IrNi7 (space group Fm-3m), In substitutional on Ir, substitution level 1/4; r²SCAN (remark: doubtful); net spin moment of the cell: 23.57 μB
In4Al3As6Sb (space group Cm), Pb substitutional on In (site 1 of 4), substitution level 1/12; optB88-vdW (remark: doubtful); net spin moment of the cell: 0.181 μB; largest spin moment on one atom: 0.032 μB
Sc2Zn3O6 (space group R3m), neutral Zn vacancy defect (site 2 of 3), 44 atoms per supercell; GGA-PBEsol; net spin moment of the cell: 2 μB; largest spin moment on one atom: 0.403 μB
Sr2Sb (space group I4/mmm), Sn substitutional on Sb, substitution level 1/10; SCAN; net spin moment of the cell: 1 μB; largest spin moment on one atom: 0.055 μB
Cs2NaAsBr6 (space group Fm-3m), neutral Cu interstitial, 30-atom cell; GGA-PBEsol; net spin moment of the cell: 1 μB; largest spin moment on one atom: 0.242 μB
orthorhombic strontium hafnate (space group Pnma), Ca substitutional on Hf, substitution level 1/8; MS0; net spin moment of the cell: 2 μB; largest spin moment on one atom: 0.225 μB
TlSnCl3 (space group R3c), neutral Sn-on-Tl antisite, 30-atom cell; TASK; net spin moment of the cell: 1 μB; largest spin moment on one atom: 0.365 μB
scheelite-type strontium molybdate (space group I41/a), Co substitutional on Mo, doped with 25% cobalt; AM05; net spin moment of the cell: 1 μB; largest spin moment on one atom: 0.504 μB
Ag3VF8 (space group C222), neutral Ag vacancy defect (2-fold site), 36 atoms per supercell; GGA-PBEsol (remark: doubtful); net spin moment of the cell: 0.610 μB
ordered ZnS0.1Te0.9 (space group Cm), I substitutional on Te (site 9 of 9), doped with 5.56% iodine; r²SCAN (remark: doubtful); net spin moment of the cell: 0.107 μB; largest spin moment on one atom: 0.014 μB
Ga2Al3P2Sb3 (space group R3m), neutral P vacancy defect (site 2 of 2), 40 atoms per supercell; r²SCAN+D3(BJ) (remark: doubtful: the moment doesn't fit the electron count, so bands are partly filled on this k-mesh); net spin moment of the cell: 0.592 μB; largest spin moment on one atom: 0.081 μB
Mg2Cd3S4Se (space group R3m), Mn substitutional on Cd (site 3 of 3), doped with 16.7% manganese; GGA-PBEsol; net spin moment of the cell: 5 μB; largest spin moment on one atom: 4.253 μB
LaHfNO2 (space group I212121), neutral N vacancy defect, 30 atoms per supercell; r²SCAN+D3(BJ); net spin moment of the cell: 1 μB; largest spin moment on one atom: 0.096 μB
niobium oxide arsenate (NbAsO5) (space group P4/n), Zr substitutional on Nb, substitution level 1/4; PBEsol+SOC; net spin moment of the cell: 1 μB; largest spin moment on one atom: 0.478 μB; largest orbital moment on one atom, in size: 0.078 μB
CuInAl4O8 (space group F-43m), neutral Cu-on-In antisite, 56-atom cell; PBEsol+SOC; net spin moment of the cell: 1.95 μB; largest spin moment on one atom: 0.357 μB; largest orbital moment on one atom, in size: 0.139 μB
chalcopyrite silver indium telluride, Ti substitutional on Ag, substitution level 1/8; r²SCAN+rVV10 (remark: doubtful: the moment doesn't fit the electron count, so bands are partly filled on this k-mesh); net spin moment of the cell: 2.305 μB; largest spin moment on one atom: 1.604 μB
AsNbO4 (space group P21), neutral As interstitial, 24-atom cell; WC; net spin moment of the cell: 1 μB; largest spin moment on one atom: 0.142 μB
ZnTa2O6 (space group P42/mnm), Ru substituting for Ta, 1 in 8; GGA-PBEsol; net spin moment of the cell: 3 μB; largest spin moment on one atom: 1.580 μB
Ba3MoO6 (space group R-3), Nb substitutional on Mo (site 2 of 2), substitution level 1/4; GGA-PBEsol; net spin moment of the cell: 1 μB; largest spin moment on one atom: 0.093 μB
413 MAX phase Ti4AlN3, Cr substitutional on Al, doped with 12.5% chromium; HSE06 (remark: doubtful); net spin moment of the cell: 3 μB
CuCd2GaS4 (space group Cm), Sn substitutional on Ga, substitution level 1/4; LDA (remark: doubtful); net spin moment of the cell: 0.258 μB; largest spin moment on one atom: 0.065 μB
BaMnZnF6 (space group P312), neutral interstitial Xe atom, 27 atoms per supercell; PBEsol+SOC; net spin moment of the cell: 15 μB; largest spin moment on one atom: 4.522 μB; largest orbital moment on one atom, in size: 0.000 μB
hexagonal YGaO3 (space group P63cm), Ba substituting for Y (site 1 of 2), 1 in 6; AK13; net spin moment of the cell: 1 μB; largest spin moment on one atom: 0.265 μB
Ni9InSn2 (space group P4/mmm), neutral Ni vacancy defect (site 3 of 4), 48 atoms per supercell; GGA-PBEsol (remark: doubtful: two programs disagree under PBEsol); net spin moment of the cell: 1.691 μB
3R-gallium(II) selenide, Ta substitutional on Se (site 1 of 2), doped with 7.14% tantalum; PBEsol+SOC; net spin moment of the cell: 0.986 μB; largest spin moment on one atom: 0.631 μB; largest orbital moment on one atom, in size: 0.617 μB
K2Li2PbO4 (space group C2/m), neutral K vacancy defect, 27 atoms per supercell; PBEsol+SOC; net spin moment of the cell: 1 μB; largest spin moment on one atom: 0.328 μB; largest orbital moment on one atom, in size: 0.002 μB
cadmium diphosphide (CdP2) (space group Pna21), Ni substitutional on P (site 2 of 2), substitution level 1/16; r²SCAN (remark: doubtful); net spin moment of the cell: 0.333 μB; largest spin moment on one atom: 0.144 μB
double perovskite NaMgLaWO6 (space group C2/m), Pb substitutional on Na, substitution level 1/4; r²SCAN+rVV10; net spin moment of the cell: 1 μB; largest spin moment on one atom: 0.184 μB
In3Ga4P5As2 (space group Cm), neutral interstitial F atom, 42 atoms per supercell; r²SCAN+D3(BJ)-ATM (remark: doubtful); net spin moment of the cell: 0.325 μB; largest spin moment on one atom: 0.054 μB
sillimanite (Al2SiO5), Ni substitutional on Al (6-fold site), substitution level 1/8; PBEsol+SOC; net spin moment of the cell: 1.001 μB; largest spin moment on one atom: 0.786 μB; largest orbital moment on one atom, in size: 0.074 μB
FePO4 (space group P-1), neutral Fe vacancy, 36-atom cell; r²SCAN (remark: doubtful); net spin moment of the cell: 6 μB; largest spin moment on one atom: 3.955 μB
SiGe (space group R3), neutral Ge vacancy (site 3 of 4), 48-atom cell; GGA-PBEsol (remark: doubtful); net spin moment of the cell: 0.194 μB; largest spin moment on one atom: 0.016 μB